a Si dangling bond back-bonded to three O atoms near the interface of SiO$_2$ on Si$_{0.5}$Ge$_{0.5}$(001) strained to Si (3.6 Å into the amorphous SiO2 from interface 2, total charge 0, reaction: Si• + H2S → Si-SH + H) was studied in LC-ωPBE + transition-state theory with a kT/h prefactor (remark: one path at one site in one model; not checked against measurements), where its log10 of the reverse-reaction rate per second with zero-point vibrational energy correction, 125 °C equals 10.0 and its log10 of the reverse-reaction rate per second with zero-point vibrational energy correction, 400 °C equals 11.4.